DFT results

| formula | space group | system | method | remark | nearest-neighbor distance of Bi at the dislocation core, charge state 0 [Å] | Löwdin charge on Bi at the dislocation core in charge state 0 [e] | distance from the dislocation core center to the most stable site, q = 0 [Å] | ΔV/V (Voronoi) of its most favorable site in the clean core (q = 0) [%] |
|---|---|---|---|---|---|---|---|---|
| GaAs | F-43m | Bi substituting for As at the As-core Lomer edge dislocation, Burgers vector 1/2⟨110⟩, line along ⟨110⟩, glide plane (001), core structure: 5/7 ring, one defect per 16.0 Å of line | DFT-r2SCAN | the crystal between the cell's cores is strongly sheared | 2.69 | 0.21 | 4.8 | 9.0 |